First-principles data

crystal & system & functional & remark & result \\
\hline
cyclo[CH2CH2CH2CH2CH2CH2CH2CH]_ads → cyclo[CH2CH2CH2CH2CH2CH2CHCH]_ads + H_ads at the iridium (100) surface & - & rev-vdW-DF2 & not checked against measurements & ΔE_rxn (species adsorbed separately) -0.75 eV \\
otherwise H-covered InN(0001)-(2×2) N-adatom surface & reaction SiH3* + H* → SiH4(g) (recombinative desorption) at an adatom and the nearest rest atom (N-SiH3 and In-H), surface cell area 1.30 nm² & r2SCAN+rVV10 & not checked against measurements; the reference surface relaxed to a lower form & ΔEr to the adsorbed product state, prior to desorption 2.80 eV \\
*CH3CHOH → *CH2CHOH + *H over Pt(111) & - & RPBE//rev-vdW-DF2 & not checked against measurements & ΔE_rxn (species adsorbed separately) 0.04 eV \\
the reaction CH3CHC* → CH2CHC* + H* on Rh(100) & - & rev-vdW-DF2 & not checked against measurements & ΔE_rxn (species adsorbed separately) -0.05 eV \\
*ZrCl4 + *H → *ZrCl3 + *HCl on ZrAl3(110) (D0₂₃, Al-terminated) & - & r2SCAN+rVV10//rev-vdW-DF2 & this method puts whole depositions too far uphill & ΔE_rxn (species adsorbed separately) 2.53 eV \\
fluorinated α-Al2O3(0001), with 15.3 F per nm² & ligand transfer F* + SiCl(CH3)3 → Cl* + SiF(CH3)3, which hands Cl to a top Al atom (originally bonded to 3 O and 3 F), 1.37 nm² cell & rev-vdW-DF2//r2SCAN+rVV10 & not checked against measurements; a surface atom is also pulled from its site & reaction energy from the separated reactants to the adsorbed products, before desorption 1.29 eV \\
Me-amd ligand loss from AlH2(Me-amd)* to give AlH2* and Me-amd* on RuAl(110) with Al/Ru termination & Me-amd: N,N'-dimethylacetamidinate & r2SCAN+rVV10//rev-vdW-DF2 & this method puts whole depositions too far uphill; the slab's lower magnetic state isn't used & ΔE_rxn (species adsorbed separately) 0.95 eV \\
elementary step SiCl2CH3* → CH3* + SiCl2* on Ti5Si3(0001) with mixed Si/Ti termination & - & RPBE//rev-vdW-DF2 & not checked against measurements; the program warned about an electronic state & ΔE_rxn (species adsorbed separately) -0.30 eV \\